Simulation summary

| Crystal | Symmetry | Case | Functional | Result |
|---|---|---|---|---|
| Mg4IrPtSn2 | P-6m2, #187 | - | r2SCAN | electric field gradient (EFG) V_zz at iridium nuclei -3.07 ×10²¹ V/m²; asymmetry parameter of the electric field gradient at Ir 0.00; magnitude of the Ir quadrupole coupling constant 60.5 MHz; highest NQR transition frequency for Ir 30.3 MHz; electric field gradient (EFG) V_zz at platinum nuclei 2.77 ×10²¹ V/m²; asymmetry parameter of the electric field gradient at Pt 0.00 |
| CrMn6GaN2 | P4/mmm, #123 | - | r2SCAN + spin-orbit coupling | magneto-crystalline anisotropy energy density K_MCA -0.32 MJ/m³; magnetic anisotropy ΔE -0.036 meV per magnetic atom |
| Th(111)/RbSmSe2(10-14) stack | - | - | r2SCAN+rVV10 | potential step due to the interface dipole 0.96 eV |
| K2MnW3O12 | R-3m | - | r2SCAN + spin-orbit coupling | magneto-crystalline anisotropy energy density K_MCA -0.22 MJ/m³; magnetic anisotropy ΔE -0.35 meV per magnetic atom |
| RbMgCrCl6 | P312, #149 | - | r2SCAN + spin-orbit coupling | μ_orb of Cr (spins ∥ c) -0.016 Bohr magnetons; Cr orbital magnetic moment (spin quantization axis along [1 −1 0]) -0.017 Bohr magnetons |
| Sc6AgC4 | Cmcm, #63 | - | r2SCAN | formation enthalpy -0.50 eV/atom |
| V2IrGa | Immm, #71 | - | r2SCAN + spin-orbit coupling | magneto-crystalline anisotropy energy density K_MCA 2.42 MJ/m³; magnetic anisotropy ΔE 0.41 meV per magnetic atom |
| AuSnF | C2, #5 | - | r2SCAN | electric field gradient (EFG) V_zz at gold nuclei 26.2 ×10²¹ V/m²; asymmetry parameter of the electric field gradient at Au 0.02; magnitude of the Au quadrupole coupling constant 346 MHz; highest NQR transition frequency for Au 173 MHz |
| Li2IrO3 | P-1 | - | r2SCAN | cell volume per atom 8.9 Å³/atom |
| Sc2HfN2 | R-3m, #166 | - | r2SCAN | R at λ = 450 nm 44 %; R at λ = 550 nm 50 %; R at λ = 633 nm 55 %; R at λ = 650 nm 56 % |
| La4CuAu2Sb8 | I-42m, #121 | 197Au Mössbauer spectrum | r2SCAN+rVV10 | Au Mössbauer ΔE_Q -0.32 mm/s; electric field gradient (EFG) V_zz at gold nuclei -2.93 ×10²¹ V/m²; asymmetry parameter of the electric field gradient at Au 0.35 |
| skutterudite BaPt4Ge12 | - | - | r2SCAN | electric field gradient (EFG) V_zz at platinum nuclei 4.07 ×10²¹ V/m²; asymmetry parameter of the electric field gradient at Pt 0.00 |